DFT results

Li substituting for Mo in TaMoN (P4/nmm) (25% Li) was studied in WC, where its density of states within about 0.4 eV of the Fermi level equals 0.420 states/eV per atom.